Calculated properties

Within HSE06 hybrid DFT, Li₂MnV(PO₄)₂F₂ in P-1 is found to have a calculated minimum direct band gap of 2.55 eV. nickel cobalt tin fluoride (NiCoSnF₆) in P312 was studied in HSE06 hybrid DFT, where its calculated minimum direct band gap equals 4.57 eV and its calculated energy gap including spin-orbit interaction equals 4.56 eV.